Calculated properties

DFT-r2SCAN gives Re6RuC (space group P-6m2) a ρ_calc of 19.09 g/cc, an energy relative to competing phases of 24 meV/atom, a cohesive energy E_c of 7.43 eV per atom and an electronic DOS g(E_F) of 0.56 per eV per atom.

Boltzmann equation in r²SCAN predicts that Gd₂YH₃O₃ (space group Imm2) (temperature: 300) (remark: without scattering by spins) has an average κ_L at room temperature (BTE, r2SCAN) of 20.79 W m⁻¹ K⁻¹, a smallest principal value of the lattice thermal conductivity tensor at room temperature calculated with the r²SCAN functional of 18.3 W m⁻¹ K⁻¹ and a κ_L,max/κ_L,min at room temperature (r2SCAN, BTE) of 1.21.

DFT-r2SCAN predicts that TaVIr2Si2 (space group P-4m2) has a formation energy per atom of -0.77 eV per atom.

DFT-HSE06 predicts that FeGa₃N₄ (space group Pmm2) has a calculated minimum direct energy gap of 3.29 eV.

DFT-r2SCAN predicts that K₂TlCo₈Te₈ (space group P4/mmm) has a formation energy per atom of -0.21 eV per atom.

r²SCAN+U gives BaLaAlTiO₆ (space group F4̄3m) a formation energy per atom of -3.51 eV per atom.

HSE06 with independent particles, at long wavelengths gives Ge₂Si (space group P4₃2₁2) (wavelength: 589) a static refractive index (HSE06, independent-particle approximation) of 4.34 and a zero-frequency IPA birefringence from the HSE06 band structure of 0.272.

Boltzmann equation in r²SCAN+rVV10 gives MgO (space group Fm3̄m) (temperature: 300) an average κ_L at room temperature (BTE, r2SCAN) of 62.66 W m⁻¹ K⁻¹, a minimum over directions of the lattice thermal conductivity (LTC) at room temperature using r²SCAN with a dispersion correction of 62.7 W m⁻¹ K⁻¹, a κ_L,max/κ_L,min at room temperature (r2SCAN, BTE) of 1.00, an average frequency-normalised phonon linewidth at room temperature (Boltzmann transport, r2SCAN) of 0.66 % and a ratio of coherence conductivity κ_c to total lattice thermal conductivity κ_L at room temperature (BTE with the r2SCAN functional) of 0.35 %. When MgO (Fm-3m) is measured, the thermal conductivity is 37.7 W/(m K) (298 K).

DFT-r2SCAN gives OsBeGe (space group Fdd2) a compression modulus of 226 GPa.

r²SCAN+U gives ZnNi₄O₅ (space group C2/m) a shear modulus of elasticity of 100 GPa and an E of 258 GPa.

DFT-r2SCAN predicts that Mn3CoB4 (space group Cmc21) has a largest local moment of 2.33 μB, a net magnetization of 1.29 T, a spin polarization ratio at the Fermi energy (absolute value) of 19 % and an E(lowest non-FM order) − E(FM) of 58 meV per magnetic atom.

DFT-r2SCAN predicts that Cs₄HgGa₁₂Sb₆P₄ (space group R3) has an aa component of the lattice thermal conductivity tensor at room temperature (BTE with r2SCAN force constants) of 0.84 W m⁻¹ K⁻¹, a κ_ph(300 K) parallel to b from the Peierls–Boltzmann equation at the r²SCAN level of 0.84 W m⁻¹ K⁻¹, a κ_ph ∥ c (300 K, BTE, r2SCAN) of 0.85 W m⁻¹ K⁻¹, a phonon mean free path at 50% cumulative lattice thermal conductivity at room temperature (BTE, r2SCAN) of 88.6 nm, an isotopically pure average lattice thermal conductivity at room temperature (r2SCAN, BTE) of 0.85 W m⁻¹ K⁻¹ and a r2SCAN BTE 4ph share of heat-carrying phonon scattering at room temperature of 14.1 %.

the Bethe-Salpeter equation (on r²SCAN's bands) predicts that LuTiTaO6 (space group P21/c) has an E_b^BSE (lowest singlet exciton) of 1.020 eV, an energy offset ΔE of the lowest optically bright exciton from the lowest singlet state of 415 meV and an energy difference ΔE between the first non-dark singlet state and the lowest singlet state of 0.000 meV.

DFT-r2SCAN gives Ti₁₁Fe₂₅Ge₁₂ (space group P4/mmm) a shear modulus of elasticity of 143 GPa and an E of 357 GPa.

DFT-HSE06 gives tetragonal HfO₂ a lattice thermal conductivity κ_a at room temperature (Boltzmann transport, HSE06 hybrid functional) of 4.32 W m⁻¹ K⁻¹, a HSE06 phonon thermal conductivity in the b direction at room temperature from Boltzmann transport theory of 4.32 W m⁻¹ K⁻¹, a BTE-predicted c-direction phonon thermal conductivity κ_ph at room temperature in HSE06 of 3.76 W m⁻¹ K⁻¹, a thermal-conductivity-weighted median phonon mean free path at room temperature from HSE06 BTE calculations of 1.6 nm, an average lattice thermal conductivity without isotope scattering at room temperature from the Boltzmann transport equation using HSE06 of 4.14 W m⁻¹ K⁻¹ and a relative weight of the four-phonon channel in the scattering of phonons that carry heat, from HSE06-based Boltzmann transport at room temperature of 16.0 %. As measured, HfO2 (phase not stated) has a thermal conductivity of 1.1 W/(m K) (298 K) and a thermal conductivity of 1.14 W/(m K) (298 to 698 K).

DFT-r2SCAN gives Ti₃Mo₄C₇ (space group R3̄m) (spin-orbit: if heavy) a phonon-limited resistivity at room temperature along the most conductive direction (r2SCAN, with any spin-orbit correction) of 46.28 uOhm cm, a ratio of worst-direction to best-direction resistivity in r2SCAN, after any SOC correction of 8.71, a Ziman resistivity ρ_e-ph at T = 77 K (r²SCAN plus SOC correction, if any) of 4.46 uOhm cm, a relative temperature coefficient of the electron-phonon resistivity, d(ln ρ)/dT, at room temperature of 0.469 % per K, a Drude relaxation time at room temperature (r2SCAN, with any spin-orbit correction) of 18.2 fs and a ħω_p (r2SCAN, incl. any SOC correction) of 2.02 eV.